Simulation summary

PdTe/Si(110) interface
functional: r2SCAN with HSE06 band edges
remark: this method failed its lab check
electron barrier: 0.57 eV
hole barrier: 0.55 eV

Ti2Ga3/diamond(110) interface
functional: r²SCAN
interface energy: 3.71 J/m²

TaGe2/GaAs(110) interface
functional: r²SCAN
interface energy: 1.10 J/m²

IrO2/ZnO(000-1) interface
functional: r2SCAN with HSE06 band edges
remark: this method failed its lab check
electron barrier: 0.59 eV
hole barrier: 1.91 eV